Computed values

r²SCAN predicts that TiCrB (space group C2/m) has an energy of formation of -0.5 eV per atom.